We ran HSE06 on rhombohedral BaBiO3 (+2.25% biaxial strain in the (11-20) plane, other dimensions held) (remark: doubtful: the cells may differ in a second way, such as a distortion that only some of them made, so their differences needn't come from the stated change) and found that its calculated electronic band gap is 0.90 eV.